crystal & system & theory & remark & result \\
\hline
gas-phase ion-pair formation e⁻ + Ti(C5Me5)(OMe) → Ti(OMe)⁺ + C5Me5⁻ + e⁻ & - & r²SCAN-D4//ωB97X-D3(BJ) & not checked against measurements & thermochemical threshold energy at 0 K 9.06 eV \\
CH$_3$CC + O → CH$_2$CC + OH reaction with all species adsorbed on Ru(0001) & - & r²SCAN+rVV10//rev-vdW-DF2 & not checked against measurements & reaction energy (each species adsorbed separately) 0.89 eV \\
dissociation of SiI$_3$N(C(CH$_3$)(NCH(CH$_3$)$_2$))(CH(CH$_3$)$_2$)* into iPr-amd* and SiI$_3$* on Si-terminated CoSi$_2$(111) & iPr-amd: N,N'-diisopropylacetamidinate & harmonic transition-state theory on r²SCAN+rVV10//rev-vdW-DF2 & the same calculation in rev-vdW-DF2 missed its lab check on barriers & log10 of the backward rate constant in s⁻¹ (300 °C, per site at unit coverages) -26.6; log10 of the reaction probability per collision from the gas (300 °C) -22.4 \\
amorphous In-Zn oxide (In:Zn = 1:1) & O atom (bonded to 2 In and 2 Zn; 3.53 Å from the defect) at an O vacancy (charge 0; the missing O was bonded to 3 In and 1 Zn; nearest metals Zn at 1.9 Å, In at 2.1 Å, In at 2.2 Å, In at 2.7 Å and Zn at 3.3 Å) & LAK on r²SCAN geometries & such values missed their lab check; a learned potential made the glass; the structure isn't a minimum in HSE06; it may ionize in a larger cell & quadrupole coupling C_Q of ¹⁷O -1.55 MHz \\